Q: What does binary-encounter-Bethe (BEB) theory on Hartree-Fock orbitals with an ωB97M-V threshold give for gaseous BF2(NH2) (name: aminodifluoroborane) (remark: not checked against measurements)?
A: The total electron-impact ionization cross section at 100 eV is 5.55 Å², the total electron-impact ionization cross section at 200 eV is 4.97 Å², the total electron-impact ionization cross section at 500 eV is 3.22 Å² and the total electron-impact ionization cross section at 1000 eV is 2.03 Å².

Task: estimate the rev-vdW-DF2 result for SiH2Br2 adsorbed on the (110) facet of Mo3Si with Si as the terminating layer (remark: some starts fell apart, so it may be short-lived).
Answer: shortest bond from adsorbate Si to surface Mo 2.58 Å, shortest bond from adsorbate Si to surface Si 2.71 Å, shortest bond from adsorbate H to surface Mo 1.83 Å, Br-Si bond length within the adsorbate 2.29 Å and Si-H bond length within the adsorbate 1.70 Å